{"compound": "hexagonal S₂TaTl", "space_group": "P6₃/mmc", "method": "r2SCAN", "enthalpy of formation [eV per atom]": -1.00}